Computed values

hexagonal UPdSb (P63/mmc, hexagonal)
functional: DFT (LDA)
remark: doubtful: this method may have relaxed the cell to another structure than the given one
cell volume per atom: 19.4 Å³/atom

trigonal ordered Na0.5Li0.5ScS2 (P3m1, trigonal)
functional: MN15-L
electron band mass: 0.91 m₀